First-principles data

crystal	symmetry	system	theory	remark	result	lab value
AlB2-type ScB2	P6/mmm	+1.6% biaxial strain in the (0001) plane	PBEsol	-	unit-cell edge length a 3.178 Å; c 3.468 Å; mass density 3.644 g cm⁻³; mean NN distance 2.065 Å; shortest bond length from Sc to its first coordination sphere 2.525 Å; maximum first-shell bond length around scandium 2.525 Å	unstrained ScB2 (AlB2 type, P6/mmm): a = 3.148 Å (X-ray powder diffraction), density 3.67 g/cm³ (298 K)
CaPb$_2$SnTe$_4$	P2/m, No. 10	-	WC	doubtful	directionally averaged hole effective mass (harmonic mean) 0.071 m_e	-